Computed values

| Compound | Space group | Theory | Result |
|---|---|---|---|
| monoclinic NaCoVSe3 | P2_1/m | r2SCAN | electrons per atom (filled shells, Co 3d) 7.6; band centre from the Fermi level (filled shells, Co 3d) -2.48 eV; electrons per atom (filled shells, V 3d) 3.7; band centre from the Fermi level (filled shells, V 3d) -2.03 eV; electrons per atom (filled shells, Se 4p) 4.7; band centre from the Fermi level (filled shells, Se 4p) -3.20 eV |
| monoclinic Ca3AuSi3 | C2/m | r2SCAN | electrons per atom (filled shells, Au 5d) 9.7; band centre from the Fermi level (filled shells, Au 5d) -5.28 eV; electrons per atom (filled shells, Si 3p) 3.6; band centre from the Fermi level (filled shells, Si 3p) -2.60 eV |
| Ba5AlIr2O11 | Pnma | r2SCAN | electrons per atom (filled shells, Ba 5p) 5.9; band centre from the valence band top (filled shells, Ba 5p) -12.00 eV; electrons per atom (filled shells, Al 3p) 0.7; band centre from the valence band top (filled shells, Al 3p) -3.90 eV; electrons per atom (filled shells, Ir 5d) 6.5; band centre from the valence band top (filled shells, Ir 5d) -4.26 eV |
| triclinic NaMnAm3Ti3O12 | P1 | r²SCAN+U | electrons per atom (filled shells, Ti 3d) 1.9; band centre from the valence band top (filled shells, Ti 3d) -5.09 eV; electrons per atom (filled shells, O 2p) 4.9; band centre from the valence band top (filled shells, O 2p) -4.23 eV |
| orthorhombic Ni4Cu | Immm | r2SCAN | electrons per atom (filled shells, Ni 3d) 8.8; band centre from the Fermi level (filled shells, Ni 3d) -2.18 eV; electrons per atom (filled shells, Cu 3d) 9.7; band centre from the Fermi level (filled shells, Cu 3d) -3.07 eV |
| MnIr4Al5 | P4/mmm | r2SCAN | electrons per atom (filled shells, Mn 3d) 5.9; band centre from the Fermi level (filled shells, Mn 3d) -2.29 eV; electrons per atom (filled shells, Ir 5d) 8.2; band centre from the Fermi level (filled shells, Ir 5d) -3.86 eV; electrons per atom (filled shells, Al 3p) 2.2; band centre from the Fermi level (filled shells, Al 3p) -5.06 eV |
| tetragonal SrPd2AsP | I4mm | r2SCAN | electrons per atom (filled shells, Pd 4d) 9.3; band centre from the Fermi level (filled shells, Pd 4d) -3.30 eV; electrons per atom (filled shells, As 4s) 1.7; band centre from the Fermi level (filled shells, As 4s) -11.49 eV; electrons per atom (filled shells, As 4p) 3.8; band centre from the Fermi level (filled shells, As 4p) -3.81 eV |
| orthorhombic RbKZnH4 | Cmcm | r2SCAN | electrons per atom (filled shells, Rb 4p) 6.0; band centre from the valence band top (filled shells, Rb 4p) -10.24 eV; electrons per atom (filled shells, K 3p) 6.0; band centre from the valence band top (filled shells, K 3p) -13.15 eV; electrons per atom (filled shells, Zn 3d) 10; band centre from the valence band top (filled shells, Zn 3d) -5.12 eV |
| NaSc5Te8 | C2/m | r²SCAN+rVV10 | electrons per atom (filled shells, Sc 3d) 1.7; band centre from the valence band top (filled shells, Sc 3d) -2.38 eV; electrons per atom (filled shells, Te 5s) 1.8; band centre from the valence band top (filled shells, Te 5s) -10.87 eV; electrons per atom (filled shells, Te 5p) 4.7; band centre from the valence band top (filled shells, Te 5p) -2.44 eV |
| trigonal Sr6Pt2Ag | P-31m | r2SCAN | electrons per atom (filled shells, Pt 5d) 9.6; band centre from the Fermi level (filled shells, Pt 5d) -2.89 eV; electrons per atom (filled shells, Ag 4d) 9.9; band centre from the Fermi level (filled shells, Ag 4d) -4.99 eV |
| monoclinic MgBe2Se3 | Cc | r2SCAN | electrons per atom (filled shells, Se 4p) 4.7; band centre from the valence band top (filled shells, Se 4p) -2.22 eV |
| Fe2Sn(PO4)3 | R-3c | r²SCAN+U | electrons per atom (filled shells, Fe 3d) 5.6; band centre from the valence band top (filled shells, Fe 3d) -7.35 eV; electrons per atom (filled shells, Sn 5s) 1.3; band centre from the valence band top (filled shells, Sn 5s) -5.33 eV; electrons per atom (filled shells, Sn 5p) 0.9; band centre from the valence band top (filled shells, Sn 5p) -6.47 eV |
| monoclinic manganese(IV) fluoride | P2_1/c | r²SCAN+U+rVV10 | electrons per atom (filled shells, Mn 3d) 4.6; band centre from the valence band top (filled shells, Mn 3d) -3.57 eV; electrons per atom (filled shells, F 2p) 5.5; band centre from the valence band top (filled shells, F 2p) -2.42 eV |
| tetragonal Bi2PdO4 | P4/ncc | r2SCAN | electrons per atom (filled shells, O 2p) 4.9; band centre from the valence band top (filled shells, O 2p) -4.67 eV |
| monoclinic C18H14N4OS | P2_1 | r²SCAN+rVV10 | electrons per atom (filled shells, N 2p) 3.3; band centre from the valence band top (filled shells, N 2p) -4.84 eV; electrons per atom (filled shells, S 3p) 4.3; band centre from the valence band top (filled shells, S 3p) -1.18 eV |
| orthorhombic La2Pd4Ga5 | Fmmm | r2SCAN | electrons per atom (filled shells, Ga 4s) 1.1; band centre from the Fermi level (filled shells, Ga 4s) -6.75 eV; electrons per atom (filled shells, Ga 4p) 2.1; band centre from the Fermi level (filled shells, Ga 4p) -3.11 eV |
| tetragonal Tl2MnCl2F2 | I4/mmm | r²SCAN+U+rVV10 | electrons per atom (filled shells, Tl 6s) 1.9; band centre from the valence band top (filled shells, Tl 6s) -3.04 eV; electrons per atom (filled shells, Tl 6p) 0.6; band centre from the valence band top (filled shells, Tl 6p) -3.21 eV; electrons per atom (filled shells, Mn 3d) 5.1; band centre from the valence band top (filled shells, Mn 3d) -2.44 eV |
| rhombohedral Pd4Cu2Ag | R-3m | r2SCAN | electrons per atom (filled shells, Pd 4d) 9.4; band centre from the Fermi level (filled shells, Pd 4d) -2.46 eV; electrons per atom (filled shells, Cu 3d) 9.8; band centre from the Fermi level (filled shells, Cu 3d) -2.03 eV; electrons per atom (filled shells, Ag 4d) 9.9; band centre from the Fermi level (filled shells, Ag 4d) -4.57 eV |
| orthorhombic SrCu4Si2 | Cmmm | r2SCAN | electrons per atom (filled shells, Cu 3d) 9.8; band centre from the Fermi level (filled shells, Cu 3d) -3.31 eV; electrons per atom (filled shells, Si 3p) 3.5; band centre from the Fermi level (filled shells, Si 3p) -3.20 eV |
| Hf3Pt12Sn | P4/mmm | r2SCAN | electrons per atom (filled shells, Hf 5d) 2.9; band centre from the Fermi level (filled shells, Hf 5d) -4.19 eV; electrons per atom (filled shells, Pt 5d) 9.0; band centre from the Fermi level (filled shells, Pt 5d) -3.82 eV; electrons per atom (filled shells, Sn 5s) 1.4; band centre from the Fermi level (filled shells, Sn 5s) -8.44 eV |
| tetragonal Ca2Mg5As3N2 | I4/mmm | r2SCAN | electrons per atom (filled shells, As 4s) 1.8; band centre from the Fermi level (filled shells, As 4s) -9.72 eV; electrons per atom (filled shells, As 4p) 4.9; band centre from the Fermi level (filled shells, As 4p) -1.44 eV; electrons per atom (filled shells, N 2p) 5.0; band centre from the Fermi level (filled shells, N 2p) -2.26 eV |
| rhombohedral CuAg6Au12 | R-3 | r2SCAN | electrons per atom (filled shells, Cu 3d) 9.8; band centre from the Fermi level (filled shells, Cu 3d) -2.29 eV; electrons per atom (filled shells, Ag 4d) 9.9; band centre from the Fermi level (filled shells, Ag 4d) -4.68 eV; electrons per atom (filled shells, Au 5d) 9.8; band centre from the Fermi level (filled shells, Au 5d) -4.35 eV |
| monoclinic FeAl4 | C2/c | r2SCAN | electrons per atom (filled shells, Fe 3d) 7.2; band centre from the Fermi level (filled shells, Fe 3d) -2.30 eV; electrons per atom (filled shells, Al 3p) 2.1; band centre from the Fermi level (filled shells, Al 3p) -3.86 eV |
| tetragonal RbBa2PtO4 | I4/mmm | r2SCAN | electrons per atom (filled shells, Rb 4p) 5.9; band centre from the valence band top (filled shells, Rb 4p) -10.60 eV; electrons per atom (filled shells, Ba 5p) 5.9; band centre from the valence band top (filled shells, Ba 5p) -12.36 eV; electrons per atom (filled shells, Pt 5d) 7.9; band centre from the valence band top (filled shells, Pt 5d) -3.22 eV |